Computed values

[r2SCAN+rVV10] monoclinic InCdAgS3 (No. 8): energy above the hull (EAH) = 20 meV per atom, atomization energy per atom = 3.34 eV atom⁻¹, mass density = 4.86 g/cm^3
[r²SCAN] hexagonal FeCrAs (No. 189): ε′(633 nm) = 6.1, Im(ε) at 633 nm = 17
[r²SCAN] orthorhombic HoBaLiS3 (No. 63): CBM effective mass = 0.49 m_e
[HSE06] BaNiScS3 (Cmcm): maximum absolute local magnetic moment on Ni (atomic-sphere integration) = 0.91 μ_B
[r²SCAN] monoclinic PdLa2Ge2 (No. 12): L* (CIELAB colour) = 73, a* value = 1, CIELAB yellow-blue coordinate b* = 2, CIELAB chroma = 3
[r²SCAN] Y6Pd2N (P21/c): E_form = -0.8 eV atom⁻¹
[r2SCAN+rVV10] rhombohedral Ti4BaSe8 (No. 166): minimum titanium–selenium bond distance d_min = 2.55 Å, minimum barium–selenium bond distance d_min = 3.19 Å
[r2SCAN+rVV10] triclinic PuTl3Sb2S6 (No. 2): Pu spin moment magnitude (with SOC) = 4.53 μ_B
[r²SCAN] rhombohedral AlFe8NbHf2 (No. 160): N(EF) including spin-orbit coupling = 0.52 per eV per atom, cohesive energy including spin-orbit coupling = 5.09 eV atom⁻¹
[r2SCAN+U] tetragonal CrSrSi4O10 (No. 130): B/G ratio = 2.62, longitudinal speed of sound = 6.88 km/s, transverse wave speed cT = 3.46 km/s, mean sound velocity vm = 3.88 km/s, Debye temperature θD = 484 K, minimum phonon thermal conductivity = 1.3 W/(m K)
[r²SCAN] tetragonal ZnPt4Sc2Si3 (No. 115): optical absorption per unit volume of a small spherical particle in water between 400 and 700 nm = 17 μm²/μm³, optical absorption per unit volume of a small spherical particle in water between 700 and 1350 nm = 7.1 μm²/μm³
[r²SCAN] La2Pt4InSb3 (P-4m2): Sb-5p N(EF) per eV per Sb atom = 0.26